DFT results

r2SCAN on r2SCAN+rVV10 geometries gives an O atom (in C4O4W; bonded to C; one of 3 alike) of the adsorbed product of the step W(CO)5* → W(CO)4* + CO* (earlier: W(CO)6 dissociates at its bond to CO) on pristine Co(0001) (coverage 1.19 per nm²) (remark: the product may have lower forms) a ground-state q_Bader(O) of -1.11 e and a spread of initial-state O 1s binding-energy shifts over like sites (maximum minus minimum) of 0.38 eV.

r2SCAN meta-GGA gives an O atom (bonded to 2 In and 1 Ga; 2.67 Å from the defect) at an O vacancy holding two H (charge 0; as two H on metals; the missing O was bonded to 1 In and 2 Ga; nearest metals Ga at 2.1 Å, In at 2.1 Å, Ga at 2.4 Å, Ga at 3.2 Å and In at 3.7 Å) in non-crystalline In–Ga–Zn oxide with [In]:[Ga]:[Zn] = 3:2:1 (remark: such values missed their lab check; a learned potential made the glass) a nuclear quadrupole coupling constant C_Q of ¹⁷O of 4.32 MHz and an electric field gradient asymmetry parameter of 0.56.

r2SCAN meta-GGA gives SiGe (F-43m) with O on 6.25% of the Si sites (1.5×10²¹ cm⁻³) (ordered alloy, periodic array of neutral dopants, at the undoped r2SCAN lattice, site symmetry mm2, no spin-orbit coupling) (remark: not checked against measurements; the host is distorted throughout the cell; another form is close in energy, and other methods may prefer it; its carriers are neither clearly free nor bound) a CBM-referenced L-valley energy of the dopant-free host of 0.421 eV.

r2SCAN with HSE06 band edges gives a tantalum dopant on a silicon site in beta-N₄Si₃ (remark: a charge may not be stable; the carriers may be the host's own; this method missed its lab check) a lowest charge state that is stable of -4 e.

r2SCAN+rVV10//rev-vdW-DF2 gives the reaction Al(C2H5)* → Al* + C2H5* on Al-terminated Al3Ti(110) precovered with 10.7 C per nm² (1.4 nm² cell) (remark: the same calculation in rev-vdW-DF2 missed its lab check on clean surfaces' barriers; the surface itself rearranges; the layer rearranges into a lower form than its reference; the layer has a lower arrangement that the search missed; may include a further rebuilding of the surface) a reverse activation energy relative to the separately adsorbed products of 0.96 eV.

HSE06 ΔSCF on r2SCAN+rVV10 geometries predicts that an N atom (in C11H24N3Zr; bonded to 2 C and Zr) of reacted ZrCp(NMe2)3 (turned into C11H24N3Zr (with H from the slab, on Hf and O)) on hydroxylated monoclinic HfO2(001), with 7.6 bridging OH per nm² (coverage 0.95 per nm²) (remark: not checked against measurements; other products may be lower) has a ΔE_B N 1s relative to ZrCp(NMe2)3 in the gas phase, N with 2 C and Zr neighbours, averaged over 3 atoms of -0.16 eV.

transition-state theory on PBEsol gives a single In adatom at a B step (with a triangular microfacet) of Ru(0001) (remark: the same calculation in r2SCAN+rVV10 missed its lab check on barriers; only a scale, as the barrier is under 3 kT) a terrace diffusion hop rate per path at 100 °C of 9.4e+10 s⁻¹, a terrace diffusion hop rate per path at 250 °C of 2e+11 s⁻¹ and a terrace diffusion hop rate per path at 400 °C of 3e+11 s⁻¹.

r2SCAN meta-GGA predicts that a tungsten dopant on an aluminum site in Al₂Cu (I4/mcm, no. 140) (θ phase structure, 96-site supercell) has a highest eigenvalue of the force-dipole tensor of -1.2 eV.

r2SCAN on HSE06 geometries predicts that S on Si's site next to Sb on Si's site in diamond cubic Si (Fd-3m) (charge 0, spin 1/2, about C3v symmetry) (remark: the cell is far too small for this state) has an integrated spin density summed over all S sites of 0.03 electrons, an integrated spin density summed over all Sb sites of 0.01 electrons and an integrated spin density summed over all Si sites of 0.97 electrons.

rev-vdW-DF2 predicts that an ordered monolayer of the sulfonic acid C12H26O3S (R-SO3H → RSO3* + H*, R = dodecyl, H* on a surface anion) on bare (001) surface of the monoclinic polymorph of ZrO₂ (3.73 molecules per nm², 1 per cell) (remark: this kind of calculation missed its lab check; such changes were mostly too negative; the surface may rebuild to a lower form) has a ΔΦ (vacuum level shift, no band bending) of -0.96 eV.

harmonic transition-state theory on optB88-vdW//rev-vdW-DF2 predicts that the reaction HI* + O* → OH* + I* on Al/Cu-terminated η2-CuAl(001) (axes b < c < a) (remark: the same calculation in rev-vdW-DF2 missed its lab check on barriers) has a log10 of the forward rate constant in s⁻¹ at 200 °C, per site at unit coverages of 9.2, a log10 of the forward rate constant in s⁻¹ at 300 °C, per site at unit coverages of 9.8, a log10 of the forward rate constant in s⁻¹ at 400 °C, per site at unit coverages of 10.3 and a log10 of the reverse reaction rate per site in s⁻¹ at unit coverages and 300 °C of -3.0.

transition-state theory on RPBE//r2SCAN+rVV10 gives the etch step (*Ge)(*GeH)2GeBr + HBr(g) → (*GeH)2GeBr2 + *GeH (HBr breaking the Ge-Ge back bond) on H-terminated Ge(110) (one H per surface Ge atom) (1.36 nm² cell) (remark: r2SCAN+rVV10 missed its lab check on barriers) a log₁₀[r(1 Torr, 25 °C)/s⁻¹] for reaction from the gas phase (r per free site) of -30.2, a log₁₀[r(1 Torr, 250 °C)/s⁻¹] for reaction from the gas phase (r per free site) of -15.7 and a log₁₀[r(1 Torr, 600 °C)/s⁻¹] for reaction from the gas phase (r per free site) of -7.8.

HSE06 hybrid DFT gives a boron dopant on a silicon site paired with a silicon-on-hafnium antisite defect in hafnon (HfO₄Si) (charge 0, spin 1/2, about C1 symmetry, nucleus: Si with 5 O at 1.68 to 1.86 Å, part of the defect, 1.68 Å from the atom with the most spin) (remark: a lower, rearranged state exists; the isotropic part lacks core polarization) a weakest principal silicon-29 hyperfine coupling of 38.3 MHz, a median-magnitude eigenvalue of A(²⁹Si) of 39.3 MHz and a largest-magnitude principal value of the ²⁹Si hyperfine tensor of 41.7 MHz.

HSE06 hybrid DFT gives a carbon dopant on an oxygen site in bixbyite In₂O₃ (Ia3̄, no. 206) (net spin 0 μB at charge +6 and 1 μB at charge +5) (remark: it has rearranged away from the named sites; one charge is never the lowest (negative U); an unsure charge correction; from an extrapolated curve; such values missed their lab check) a relaxation energy in charge state +5, from the equilibrium geometry of charge state +6 of 0.48 eV and a HR factor, q = +5, starting at the q = +6 geometry of 23.

r2SCAN meta-GGA gives In₂O₃ (Ia-3) doped with cerium to 9.5×10²⁰ cm⁻³ (3.12% of the indium sites) (periodic array of neutral dopants, site beside 6 O, at the undoped r2SCAN lattice, site symmetry 2, no spin-orbit coupling) (remark: the same calculation in HSE06 missed its lab check; another form is close in energy, and other methods may prefer it; dopant states pin the Fermi level, so the carrier count is an estimate) a Fermi energy E_F above the valence-band maximum (VBM) of 2.537 eV and a blue shift of the absorption edge of 0.897 eV.

ωB97M-V//ωB97X-D3(BJ) gives an intermediate of the gas-phase ligand exchange Hf(N(CH3)2)3Cp + AlH3 → HfH(N(CH3)2)3 + AlH2Cp (singlet, with both the old and the new bonds) (remark: not checked against measurements) an enthalpy relative to the separated reactants at 298 K of -22.1 kJ mol⁻¹.

optB86b-vdW on r2SCAN geometries gives Sn migration by the vacancy mechanism in IrO2 (P42/mnm) (on Ir's site, paired with a vacancy of Ir) (remark: the same calculation in r2SCAN missed its lab check; a structure wasn't relaxed in its final electronic state) a Q at fixed vacancy concentration of 4.54 eV.

r2SCAN + T-matrix and Boltzmann transport gives Pt on Zn's site in wurtzite ZnO (P63mc) (charge -1, 1 unpaired electron, Pt relaxed off the site, no free-carrier scattering, 1e20 defects/cm³, averaged over directions) (remark: this method missed its lab check on dopants that give free carriers; the defect's scattering is probably a little low; leaves out scattering by the defect's spin or reorientation) a lattice thermal conductivity κ_L at 300 K for a boundary mean free path of 20 nm of 8.16 W m-1 K-1, a lattice thermal conductivity κ_L at 300 K for a boundary mean free path of 100 nm of 12.7 W m-1 K-1 and a lattice thermal conductivity κ_L at 300 K for a boundary mean free path of 1000 nm of 16.1 W m-1 K-1.

GGA-PBEsol predicts that the band of the O-H stretch of OH bonded to Si (the higher in wavenumber of 2 such; one mode per cell) at the reacting site before the step La-O-H* + HfCl4 → La-O-HfCl3* + HCl (earlier: LaCp3 binds at O-H and loses Cp as CpH, then H2O replaces the grafted group's Cp with OH, releasing CpH (twice)) on SiO₂(101) (α-cristobalite, 4.9 single silanols/nm²) (1.6 nm² cell) (remark: not checked against measurements; other bonds also changed, which the equation doesn't show; rough, from few k-points) has an in-plane IR intensity per cell (x + y) of 18 km/mol.

RPBE on rescaled rev-vdW-DF2 geometries gives O migration at Pt(111) (toward the bulk) (the most weakly bound atom of an adsorbed layer of 14.8 O atoms/nm² (7 per cell), with the others left on the surface, from its most stable site on the surface to that up to 2.15 Å deep) (remark: not checked against measurements; metastable, as a structure with a displaced host atom lies over 1 eV lower; the saddle leads to a state with a displaced host atom; not the effective barrier, as the route passes a lower minimum that would trap the atom) a saddle-point energy relative to the initial site, ZPE not included of 0.19 eV.

PBEsol on HSE06 geometries predicts that an O vacancy (charge +1; spin moment 1 μB; 5.6 Å into the amorphous ZrO2 from the interface; nearest its centre are O at 2.2 Å, Zr at 2.5 Å and O at 2.6 Å) in a stack of ZrO₂ on Al₂O₃ (both amorphous) (remark: atoms' shifts narrowly missed their lab check; one small model of the interface; includes a wider rearrangement of the stack) has a defect-induced O 1s core-level binding-energy shift without final-state effects, for an individual atom 2.2 Å from the defect centre of 0.27 eV, a defect-induced Zr 3d core-level binding-energy shift without final-state effects, for an individual atom 2.5 Å from the defect centre of -0.26 eV, a defect-induced O 1s core-level binding-energy shift without final-state effects, for an individual atom 2.6 Å from the defect centre of 0.27 eV, a defect-induced Zr 3d core-level binding-energy shift without final-state effects, for an individual atom 2.6 Å from the defect centre of -0.04 eV, a defect-induced Zr 3d core-level binding-energy shift without final-state effects, for an individual atom 2.7 Å from the defect centre of 0.09 eV and a defect-induced O 1s core-level binding-energy shift without final-state effects, for an individual atom 2.7 Å from the defect centre of 0.21 eV.

PBE0-D3(BJ)/SMD//B3LYP-D4 gives HF₂⁻-induced Si-O bond cleavage of the Si(C₆H₅)(OH)₂-OSiH₃ cluster (low-k film or silane monolayer model) in aqueous solution (3 further explicit waters, etchant at 1 mol/L, associative path) (remark: this method missed its lab check; in ωB97M-V/SMD it lies below a neighboring minimum, so is no barrier from that side) a free energy of the hydrogen-transfer transition state TS2 with respect to the isolated reactants at 25 °C of 39.9 kJ mol⁻¹.

r2SCAN+rVV10 predicts that a shorted capacitor of polar (Pca21) Hf0.5Zr0.5O2 (001) between Ta-ended TaN(111) electrodes (8 cation planes thick, ordered alloy, rock-salt TaN strained to fit the film, abrupt single-domain model, polarization counted from cubic fluorite, with 1/2 H added for each outermost cation at its top interface, polarized away from the top interface, at the interface that the polarization points away from) (remark: not checked against measurements) has a distance between the film's outermost cation plane and the first electrode plane of 2.87 angstrom, a buckling of the interfacial electrode plane of 0.15 angstrom, a Bader charge summed over the near half of the electrode, per interface area of 6.61 e/nm², an average net charge on the film's outermost hydrogen atoms from Bader analysis of -0.61 e, an average net charge on the film's outermost oxygen atoms from Bader analysis of -1.35 e and a max. height of film H above the film's terminating cation layer of 1.44 angstrom.

PBE0-D3(BJ)/SMD//B3LYP-D4 predicts that the aqueous reaction NH2OH + GeH(GeH3)3 → Ge(GeH3)3(ONH2) + H2 (undissociated molecules at 1 mol/L in pure water, no explicit solvent) (remark: checked against only a few measurements) has a ΔG_rxn at 25 °C of 20.5 kJ mol⁻¹.